PBE run on LaSc3 [P63/mmc] finished: magnetic moment = 0.00 μB/atom
r²SCAN+rVV10 run on Zr5Sb3 [P63/mcm] finished: magnetic moment = 0.16 μB/atom
r2SCAN run on RbSc(SO4)2 [P-3] finished: magnetic moment = 0.00 μB/atom
HSE06 run on NaMnF4 [C2/c] finished: magnetic moment = 0.00 μB/atom